DFT results

α-cristobalite SiO2(101) with a single-silanol density of 4.9 nm⁻², band of the O-H stretch of weakly hydrogen-bonded OH bonded to Si (the higher in wavenumber of 2 such; one mode per cell) at the reacting site before the step Hf-O-H* + ZrCl4 → Hf-O-ZrCl3* + HCl (earlier: HfCl4 binds at O-H and loses Cl as HCl, then H2O replaces the grafted group's Cl with OH, releasing HCl (three times)), supercell cross-section 1.6 nm² by DFT (PBEsol) (remark: not checked against measurements; rough, from few k-points) => infrared intensity per cell, sum of the two in-plane polarizations 330 km/mol
otherwise H-covered Si(001)-2×1, band of the antisymmetric deformation of CH3 bonded to Ge (2 modes per cell) at the reacting site after the step SiH3CH3(g) → SiH3* + CH3* (at the two atoms of one dimer (bare Ge and bare Ge)), 2.4 nm² cell by DFT (PBEsol) (remark: not checked against measurements; the product may have lower forms; rough, from few k-points) => infrared intensity per cell, sum of the two in-plane polarizations 0.9 km/mol
β-Si3N4(0001) surface terminated with 6.0 NH2 and 6.0 NH per nm², band of the antisymmetric C-H stretch of CH3 bonded to O (mixed with the symmetric C-H stretch of CH3 bonded to C; 2 modes per cell) at the reacting site after the step N-H* + Hf(MeCp)2Me(OMe) → N-Hf(MeCp)2(OMe)* + CH4, supercell cross-section 1.5 nm² by DFT (PBEsol) (remark: not checked against measurements; the product may have lower forms; rough, from few k-points) => infrared intensity per cell, sum of the two in-plane polarizations 54 km/mol
hydroxylated alpha-Al2O3 (0001) carrying 15.3 × 10¹⁴ bridging OH/cm², band of the O-H stretch of hydrogen-bonded OH bonded to two Al (the higher in wavenumber of 2 such; 2 modes per cell) at the reacting site after the step O-H* + O-MoF5* → (O)2MoF4* + HF (earlier: MoF6 binds at O-H and loses F as HF), supercell cross-section 1.4 nm² by rev-vdW-DF2 (remark: not checked against measurements; the product may have lower forms) => IR intensity per cell with the field normal to the surface 55 km/mol
otherwise H-terminated Ge(110), band of the Ge-H stretch of GeH bonded to three Ge (2 modes per cell) at the reacting site after the step SiH4(g) → SiH3* + H* (at two bonded surface atoms (bare Ge and bare Ge)), supercell cross-section 1.4 nm² by r2SCAN+rVV10 (remark: not checked against measurements; this method's intensities are noisy on Si and Ge, and weak ones by twofold or more; the product may have lower forms) => IR intensity per cell with the field normal to the surface 31 km/mol
HfO2(-111) (monoclinic, hydroxylated, terminal OH 2.3/nm², bridging OH 2.3/nm²), band of the C-C stretch of CH bonded to two C (mixed with the bend of CH bonded to two C; skeletal bend at CH bonded to two C; the 3rd highest in wavenumber of 3 such; one mode per cell) at the reacting site after the step OH* + aniline → NHPh* + H2O, supercell cross-section 1.3 nm² by rev-vdW-DF2 (remark: not checked against measurements; the product may have lower forms) => IR intensity per cell with the field normal to the surface 0.7 km/mol
hydroxylated bixbyite-type In2O3(111) (3.4 bridging OH nm⁻²), band of the rock of CH3 bonded to Si (the highest in wavenumber of 3 such; 3 modes per cell) at the reacting site after the step O-H* + SiMe3(NMe2) → O-SiMe3* + HNMe2, supercell cross-section 1.8 nm² by DFT (PBEsol) (remark: not checked against measurements; the product may have lower forms; rough, from few k-points) => infrared intensity per cell, sum of the two in-plane polarizations 250 km/mol